Simulation summary

[rev-vdW-DF2] α-CsHF2 in I4/mcm: ΔH_f = -2.35 eV per atom [measured: formation enthalpy -2.394 eV/atom (single crystal, 298 K)]
[r²SCAN] PdS in P42/mmc: mass density = 6.10 g/cc, decomposition energy (negative if stable) = 8 meV per atom, atomization energy per atom = 3.99 eV per atom [measured: PdS (P42/m): cohesive energy 724 kJ/mol, or 3.75 eV per atom (heats of formation); PdS (vysotskite, P42/m): density 6.731 g/cm³ (from unit cell)]
[r²SCAN] Ag10Al2Ca (111) in Fmmm: surface energy per unit area = 0.94 J/m^2
[r²SCAN+rVV10] CoSc4Te in Pnma: shear elastic modulus = 39 GPa, elastic modulus (E) = 99 GPa